{"formula": "2H-MoS2", "sg": "P63/mmc", "case": "In on Mo's site", "xc": "DD-RSH-CAM", "remark": "this method missed its lab check", "lowest stable charge state q [e]": -2}
{"formula": "diamond (carbon)", "case": "Wᵢ", "xc": "r2SCAN with HSE06 band edges", "remark": "a lower state may be missing", "lowest stable charge state q [e]": -1}
{"formula": "fluorite calcium fluoride", "case": "Niᵢ", "xc": "HSE06", "remark": "a lower state may be missing; a further charge may be stable; this method missed its lab check", "lowest stable charge state q [e]": -2}
{"formula": "β-silicon nitride", "case": "Tiᵢ", "xc": "HSE06", "remark": "a lower state may be missing; a charge may not be stable; the carriers may be the host's own; this method missed its lab check", "lowest stable charge state q [e]": -4}
{"formula": "orthorhombic Ta₃N₅ (tantalum(V) nitride)", "sg": "Cmcm, #63", "case": "Ru_Ta, on the 8f site with 6 N neighbours at a mean 2.09 Å", "xc": "r2SCAN with HSE06 band edges", "remark": "a charge may not be stable; a further charge may be stable", "lowest stable charge state q [e]": -3}
{"formula": "HfZrO4", "sg": "P21", "case": "Mg on Hf's site, an ordered alloy", "xc": "DD-RSH-CAM", "lowest stable charge state q [e]": -2}
{"formula": "cubic aluminum arsenide", "case": "W_Al", "xc": "r2SCAN with HSE06 band edges", "remark": "a charge may not be stable", "lowest stable charge state q [e]": -1}
{"formula": "rhombohedral yttrium oxyfluoride", "sg": "R-3m, #166", "case": "N_F", "xc": "HSE06", "remark": "a further charge may be stable", "lowest stable charge state q [e]": -2}
{"formula": "ferroelectric orthorhombic zirconia", "case": "Mo_Zr", "xc": "r2SCAN with HSE06 band edges", "remark": "a charge may not be stable; the carriers may be the host's own", "lowest stable charge state q [e]": -4}
{"formula": "normal spinel magnesium aluminate", "case": "Mo_Mg", "xc": "HSE06", "remark": "a charge may not be stable", "lowest stable charge state q [e]": -2}
{"formula": "orthorhombic antimony selenide", "case": "B_Sb, on the 4c site with 6 Se neighbours at a mean 2.95 Å", "xc": "DD-RSH-CAM", "remark": "a further charge may be stable; a charge may not be stable; a lower state may be missing", "lowest stable charge state q [e]": -2}
{"formula": "zinc-blende aluminum phosphide", "sg": "F-43m, #216", "case": "Sn_P", "xc": "DD-RSH-CAM", "remark": "this method missed its lab check", "lowest stable charge state q [e]": -1}
{"formula": "ScAl7N8", "sg": "Cm", "case": "Sn on Al's site, an ordered alloy, on the 2a site with 4 N neighbours at a mean 1.91 Å", "xc": "r2SCAN with HSE06 band edges", "remark": "a charge may not be stable; this method missed its lab check", "lowest stable charge state q [e]": -2}
{"formula": "zinc-blende gallium phosphide", "case": "Ru_Ga", "xc": "DD-RSH-CAM", "remark": "a charge may not be stable", "lowest stable charge state q [e]": -2}
{"formula": "sapphire (alumina)", "case": "Co_Al", "xc": "r2SCAN with HSE06 band edges", "remark": "a further charge may be stable; this method missed its lab check", "lowest stable charge state q [e]": -2}
{"formula": "2H-tungsten disulfide", "case": "Cu_W", "xc": "r2SCAN+rVV10 with HSE06 band edges", "remark": "a lower state may be missing; this method missed its lab check", "lowest stable charge state q [e]": -2}
{"formula": "CuAu-I GaAlAs₂", "case": "Agᵢ, an ordered alloy", "xc": "HSE06", "remark": "a lower state may be missing; the guest may have taken a host atom's site; this method missed its lab check", "lowest stable charge state q [e]": -1}
{"formula": "monoclinic HfO2", "sg": "P21/c", "case": "interstitial F", "xc": "HSE06", "remark": "a lower state may be missing; this method missed its lab check", "lowest stable charge state q [e]": -1}
{"formula": "cubic ZnTe (zinc telluride)", "sg": "F-43m, #216", "case": "Re_Zn", "xc": "r2SCAN+rVV10 with HSE06 band edges", "remark": "a further charge may be stable", "lowest stable charge state q [e]": -2}
{"formula": "rock-salt magnesium oxide", "case": "Tiᵢ", "xc": "r2SCAN with HSE06 band edges", "remark": "a lower state may be missing; a further charge may be stable", "lowest stable charge state q [e]": 0.00}
{"formula": "alpha-aluminum fluoride", "sg": "R-3c, #167", "case": "La_Al", "xc": "HSE06", "remark": "a further charge may be stable", "lowest stable charge state q [e]": 0.00}
{"formula": "B4 zinc oxide", "case": "Pd_Zn", "xc": "r2SCAN with HSE06 band edges", "remark": "a charge may not be stable; a further charge may be stable", "lowest stable charge state q [e]": -1}
{"formula": "ZB gallium arsenide", "case": "Ni_Ga", "xc": "HSE06", "remark": "a charge may not be stable; this method missed its lab check", "lowest stable charge state q [e]": -2}
{"formula": "β-Ga2O3", "sg": "C2/m", "case": "interstitial Ni", "xc": "HSE06", "remark": "a lower state may be missing; a further charge may be stable; this method missed its lab check", "lowest stable charge state q [e]": 0.00}